Computed values

GGA-PBEsol predicts that a neutral Mn-on-Ni antisite (site 1 of 2) in MnNi3F8 (P2/m) (24-atom cell, from the pure elements) has a defect formation energy of -1.78 eV.

SevenNet-l3i5 (machine-learned potential) predicts that P incorporated on the C sublattice (site 4 of 5) in rhombohedral Al4HfZrC5 (#160) (1 out of 15) has an energy of substitution of -0.03 eV.

r2SCAN+rVV10 gives tetragonal TiNbO4 (#119) (remark: doubtful: it includes the strain energy of another functional's geometry) a ΔEf of -3.11 eV atom⁻¹.

PET-OMat-S (machine-learned potential) predicts that Hg substituting for In in a sheet of InGa3Se4 (1 in 4) has an energy of substitution of 0.95 eV.

r²SCAN gives the monoclinic copper diphosphide(1 1 0) surface (#14) (7.1 Å slab) an E_vac − EF of 4.68 eV.

GGA-PBEsol gives monoclinic Rh3Co4Ru5 (#5) (remark: doubtful) a net magnetic moment μ of 0.32 μ_B/atom.

PBE+D3(BJ) gives a sheet of SnZnSe2 (R3m) (1 layer) a mean NN distance of 2.563 Å, a height difference Δz between the highest and lowest atoms of 4.898 Å and a lattice constant a of 3.991 Å.

PET-MAD-S 1.6 (machine-learned potential) gives HfWN2 (P-6) a mean atomic volume of 11.6 Å3/atom.